Task: estimate the MS0 result for TiAuAl2 [P4/mmm].
Answer: density of states within about 0.4 eV of the Fermi level 0.454 states/eV per atom

Task: estimate the HSEsol result for Cs₂NaCrF₆(110) [Fm-3m, cubic] (film 9.2 angstroms in thickness).
Answer: ionization potential 6.68 eV

Task: estimate the HSE06 result for Sr₃Ca₄(101) [I4/mmm, tetragonal] (film 9.0 angstroms in thickness).
Answer: computed band gap 0.00 eV

Q: What does PET-MAD-S 1.6 (machine-learned potential) give for the point defect V_Se⁰ (next to 1 Cd, 2 Pb and 3 Sn) in PbCdSn₂Se₄ [P-1, triclinic] (pure-element reservoirs, 32-atom supercell)?
A: The formation energy is 2.14 eV.

Task: estimate the LDA result for Rh₄NiIn₅(101) [P4/mmm, tetragonal] (film 9.2 angstroms in thickness).
Answer: work function 4.31 eV

Q: What does r²SCAN+D3(BJ) give for the point defect Liᵢ⁰ in HgGa₂S₂Se₂ [C2, monoclinic] (pure-element reservoirs, 35-atom supercell) (remark: doubtful: it includes the strain energy of another functional's geometry)?
A: The formation energy is -1.07 eV.

Task: estimate the PBEsol result for the (001) surface of Ti2NbPt3 [Imma] (5.9 Å film).
Answer: density of states within about 0.2 eV of the Fermi level 1.055 states/eV per atom and largest spin moment on one atom 0.000 μB

Q: What does LDA give for the point defect Mo_In in rocksalt indium arsenide (1 of 16 replaced) (remark: doubtful)?
A: The density of states within about 0.4 eV of the Fermi level is 0.474 states/eV per atom.

Task: estimate the TM result for O substituting for N (site 2 of 3) in Hf4Zr2CN5 [C2/m] (1 in 15).
Answer: density of states within about 0.4 eV of the Fermi level 0.287 states/eV per atom

Q: What does PET-OMat-S (machine-learned potential) give for Pd₂Au₃Sn₂ [C2/m, monoclinic]?
A: The shear modulus (Hill average) is 15.11 GPa, the Young's modulus (Hill average) is 43.14 GPa, the Poisson's ratio (Hill average) is 0.428, the longitudinal speed of sound in a polycrystal is 3.006 km/s, the transverse speed of sound in a polycrystal is 1.069 km/s and the elastic Debye temperature is 136.3 K.

Q: What does r²SCAN+rVV10 give for YFe₃Ni₂ [P6/mmm, hexagonal]?
A: The density of states within about 0.4 eV of the Fermi level is 0.776 states/eV per atom, the spin polarisation near the Fermi level is -60.71 % and the largest spin moment on one atom is 2.807 μB.

Task: estimate the optB88-vdW result for the point defect Au_Sb⁰ in In₂Au₄SbBi [I4/mmm, tetragonal] (supercell of 32 atoms).
Answer: density of states within about 0.4 eV of the Fermi level 0.411 states/eV per atom

Task: estimate the r2SCAN result for Sc₃RuRh₂Ga₃(10-10) [P-62m, hexagonal] (film 18.9 angstroms in thickness).
Answer: surface energy 1.73 J/m2

Q: What does PBEsol give for NaLi₃PtO₄ [Cm, monoclinic]?
A: The energy of mixing from Li4PtO4 and Na4PtO4 in the I4/m structure is 32.90 meV/atom.

Q: What does HSE06 give for the point defect Hᵢ⁰ in InAl₃P₄ [Pm, monoclinic] (pure-element reservoirs, 32-atom supercell) (remark: doubtful: it includes the strain energy of another functional's geometry)?
A: The formation energy is 1.95 eV.

Q: What does PBEsol give for Ba5CaMg4 [P4/mmm] (remark: without LO-TO splitting)?
A: The highest zone-center phonon is 160 cm-1.